Calculated properties

rhombohedral ordered Si0.5Ge0.25Sn0.25 (R3m, #160), +2.4% uniaxial strain parallel to [1-100]
functional: DFT-LDA
calculated band-gap energy: 0.00 eV

orthorhombic ordered Sn0.5Ge0.5 (Pmna, #53), (001)-plane biaxial strain: +0.5%
functional: DFT-LDA
calculated band-gap energy: 0.00 eV

Ti3Te4 (C2/m), +1% biaxial strain in the (001) plane, other dimensions held
functional: DFT (PBE)
calculated band-gap energy: 0.00 eV

orthorhombic ZrSnGe2Se8 (Pmm2, #25), under an applied pressure of 2 GPa
functional: PBE+D3(BJ)
calculated band-gap energy: 0.00 eV

orthorhombic ordered GaP0.5As0.5 (Pmn2_1, #31), ε_biax = +2% in the (001) plane, all other strains zero
functional: HSE06@PBE
calculated band-gap energy: 1.51 eV
measured: unstrained GaP0.5As0.5 (alloy, F-43m): band gap = 2.05 eV

Ga2AlIn3Se6, isolated sheet
functional: HSE06@PBE
calculated band-gap energy: 2.58 eV

Ba2SnTiO6 (P4/mmm)
functional: DFT (PBEsol)
calculated band-gap energy: 2.09 eV

monoclinic zinc indium selenide (C2, #5)
functional: HSE06@PBE
calculated band-gap energy: 1.82 eV
measured: ZnIn2Se4 (phase not stated): band gap = 1.82 eV (one of three discrepant reported values)

α-tricadmium tellurate, (001)-plane biaxial strain: +2%
functional: HSE06@PBE
calculated band-gap energy: 1.99 eV

rhombohedral ordered InAs0.2Sb0.8 (R3m, #160)
functional: DFT (r2SCAN)
calculated band-gap energy: 0.00 eV

Hf4Zr2SiGeO16 (P-4m2)
functional: rSCAN
calculated band-gap energy: 4.43 eV

trigonal BAl5N5P (P3m1, #156), +2.4% uniaxial strain parallel to [0001]
functional: rVV10
calculated band-gap energy: 1.40 eV

orthorhombic AlGa3P2Sb2 (Amm2, #38)
functional: revPBE
calculated band-gap energy: 0.17 eV

SnSi3 (R3m)
functional: HSE06@PBE
calculated band-gap energy: 0.68 eV

orthorhombic ordered In0.4Ga0.6As (Imm2, #44)
functional: DFT-LDA
calculated band-gap energy: 0.00 eV
measured: In0.4Ga0.6As (alloy, F-43m): band gap = 0.9 eV (polycrystal, direct, n-type, extrapolated to 0 K, optical absorption)

tetragonal Zn3SeTe2 (I-4m2, #119)
functional: PBEsol+D3
calculated band-gap energy: 1.15 eV

rhombohedral zinc metatitanate (R-3, #148), at the lattice parameters of CdTiO3
functional: HSEsol
calculated band-gap energy: 4.60 eV
measured: unstrained ZnTiO3 (R-3): band gap = 3.1 eV

AlHO2, sheet
functional: HSEsol
calculated band-gap energy: 5.02 eV

monoclinic ordered Sn0.5Si0.5O2 (P2, #3)
functional: DFT (r2SCAN)
calculated band-gap energy: 2.86 eV

PbGe3Se4 (Pm)
functional: GW (G0W0 from PBE)
calculated band-gap energy: 0.87 eV

tetragonal Al3CuPd3Pt (P4mm, #99)
functional: DFT (r2SCAN)
calculated band-gap energy: 0.00 eV

tetragonal Ga2NiTa (I4/mmm, #139)
functional: DFT (PBE)
calculated band-gap energy: 0.00 eV

monoclinic Zn2SiGeN4 (Pc, #7), (001)-plane biaxial strain: +1%
functional: DFT-LDA
calculated band-gap energy: 2.79 eV

orthorhombic stannic oxide (C222_1, #20)
functional: HSE06@PBE
calculated band-gap energy: 3.83 eV
measured: SnO2 (phase not stated): band gap = 3.6 eV (bulk, approximate)

monoclinic LuY2LaO6 (Pm, #6), sheared by +6.75% between the [001] and [010] axes
functional: HSE06@PBE
calculated band-gap energy: 5.79 eV

monoclinic ordered Sn0.5Ge0.5Te (Pm, #6)
functional: GLLB-SC
calculated band-gap energy: 0.36 eV

monoclinic AlGaIn2O6 (Cm, #8), (001)-plane biaxial strain: -2%
functional: PBE0@PBE
calculated band-gap energy: 3.75 eV

trigonal ordered AlAs0.5Sb0.5 (P3m1, #156)
functional: DFT (PBE)
calculated band-gap energy: 0.28 eV

hexagonal VInP2Br2 (P-6m2, #187)
functional: DFT (PBE)
calculated band-gap energy: 0.00 eV

33R-SiC (R3m), +1.6% uniaxial strain along [0001], other dimensions held
functional: hybrid DFT (HSE06)
calculated band-gap energy: 2.82 eV
measured: unstrained SiC (33R, R3m): band gap = 3.0 eV

monoclinic Ga3In2P3As2 (Cm, #8), ε_biax = -2.25% in the (100) plane, all other strains zero
functional: DFT (PBE)
calculated band-gap energy: 0.70 eV

triclinic ordered Sb2Se0.5Te2.5 (P1, #1)
functional: hybrid DFT (HSE06)
calculated band-gap energy: 0.36 eV